Q: What does HSE06 give for Zr2N2O(100) [C2/m, #12] (9.5 Å film)?
A: The computed band gap is 2.56 eV.

Task: estimate the HISS+SOC result for a (010)-oriented film of TaWMo2 (about 9 Å thick (on the ordered crystal's own axes)).
Answer: computed band gap 0.00 eV